DFT results

| compound | space group | system | theory | remark | electron-wind parameter K = ρZ_wind for I ∥ jump vector, counted negative when the wind drives the atom along the electron flow [micro-ohm cm] |
|---|---|---|---|---|---|
| orthorhombic PtSi | Pnma | jump of one host Si atom into a neighboring Si vacancy, migration path of 3.41 Å, initial-to-final site vector (-0.5, 0, 0.33) in crystal coordinates | r2SCAN + a wind-force scattering model | this method missed its lab check; the crystal distorts easily, so it may depend on the cell; its sign is often wrong in transition metals | -38 |
| Ta | Im-3m | jump of one solute Ti atom into a neighboring Ta vacancy, 2.86 Å jump with fractional vector 0.5, 0.5, 0.5 | LAK + a wind-force scattering model | the same calculation in r2SCAN missed its lab check; its sign is often wrong in transition metals | 32 |
| hexagonal Ru | P6<sub>3</sub>/mmc | jump of one solute Ta atom into a neighboring Ru vacancy, migration path of 2.7 Å, initial-to-final site vector (1, 1, 0) in crystal coordinates | LAK + a wind-force scattering model | the same calculation in r2SCAN missed its lab check; its sign is often wrong in transition metals | 113 |
| cubic Al | Fm-3m | jump of one solute Sn atom into a neighboring Al vacancy, migration path of 2.83 Å, initial-to-final site vector (0, 0.5, 0.5) in crystal coordinates | LAK + a wind-force scattering model | the same calculation in r2SCAN missed its lab check | -159 |